## Sc3Ga (space group Pm-3m)
HSE06 results
Poisson's ratio (Voigt–Reuss–Hill average): 0.268

## AgCu(001) surface (space group No. 65), 12.4 Å thick film
HSE06 results
remark: doubtful: it includes the strain energy of another functional's geometry
surface formation energy: 1.1 J/m2

## Zr4BN2 (space group P21/m), neutral N interstitial, 28-atom cell, from the pure elements
r2SCAN results
ΔE_f: -2.7 eV

## Fe5Co7 (space group No. 156)
TASK results
remark: doubtful: the result may owe much to the strain of another method's geometry
max. atomic spin moment m_s: 2.768 μB

## Mg2RhAl3 (space group No. 194)
PBEsol results
bulk modulus B: 96 GPa

## Y8SbB18 (space group No. 12), near pair
r2SCAN results
remark: doubtful
defect–defect interaction energy (negative if attractive): 0.026 eV

## Mg3Ga13 (space group No. 38)
r2SCAN results
density of states within about 0.4 eV of the Fermi energy: 0.342 states/eV per atom

## ordered In0.25Ga0.25Al0.5P0.5Sb0.5 (space group No. 8)
r2SCAN+rVV10 results
atomic volume: 26 Å3/atom

## Ti2WCo9 (space group R3m), neutral Ti-on-Co antisite (site 1 of 3), 36-atom cell
MS-PBEl results
density of states within about 0.4 eV of the Fermi energy: 0.831 states/eV per atom

## Nb4Mo3Ru (space group Pmmm)
PBEsol results
atomic volume: 16 Å3/atom

## HfCu2Al (space group No. 194)
PBEsol results
density of states within about 0.4 eV of the Fermi energy: 0.357 states/eV per atom

## AuCu I
PBEsol results
density of states within about 0.4 eV of the Fermi energy: 0.300 states/eV per atom

## ordered AlAs0.4Sb0.6 (space group No. 160)
vdW-DF3-opt1 results
theoretical maximum bandgap in the neighbourhood of the Fermi energy: 0.611 eV
theoretical energy of the lowest unoccupied state relative to the highest occupied state: 0.611 eV

## Zr6MoAg (space group No. 12), Re-for-Mo substitution, 1/4 substitution
PBEsol results
density of states within about 0.4 eV of the Fermi energy: 1.024 states/eV per atom

## InGeTe3, nanosheet
r2SCAN results
ionization energy: 5.6 eV

## BaCuO6I (space group P312), neutral Cu vacancy, 54-atom cell
PBEsol results
net magnetic moment of the simulation cell (spin only): 7 μB
max. atomic spin moment m_s: 0.875 μB

## ScHfP2 (space group I41/amd)
HSE06 results
remark: doubtful: it includes the strain energy of another functional's geometry
formation enthalpy: -1.6 eV per atom

## PtCu6 (space group No. 148)
PET-OMat-S (machine-learned potential) results
G_VRH: 48.21 GPa
aggregate Young's modulus Y (VRH): 131.2 GPa
second-order elastic constant C11: 240.9 GPa
second-order elastic constant C12: 123.4 GPa
second-order elastic constant C13: 106.5 GPa
second-order elastic constant C33: 256.2 GPa

## Zr2TiGa2 (space group No. 127)
SevenNet-0 (machine-learned potential) results
atomic volume: 19 Å3/atom

## W2MoS4Te2, neutral Te-on-S antisite (site 4 of 4) in a sheet, 27-atom cell
HSEsol results
remark: doubtful
CBM depth below vacuum: 3.3 eV

## La2Ni3AlGe4 (space group No. 21), Si-for-Ge substitution (site 1 of 3), 1/12 substitution
MACE-MPA-0 (machine-learned potential) results
substitution energy E_sub: -0.2 eV

## MgZn2Cd3S2Se4 (space group No. 8)
PBEsol results
formation enthalpy: -0.7 eV per atom

## Li3PS3O (space group Cm)
MACE-MPA-0 (machine-learned potential) results
remark: doubtful: the cell and its end members may not have kept one structure
ΔE_mix vs. I-42m Li3PO4 and I-42m Li3PS4: 44.74 meV per atom

## FePd2Cu (space group I4/mmm), (100) surface, 9.7 Å film
LDA results
electron work function: 5.1 eV